First-principles data

formula & symmetry & functional & V/N [Å3/atom] \\
\hline
Co4Ni3 & I4/mmm, no. 139 & PET-OMat-S (machine-learned potential) & 10.8 \\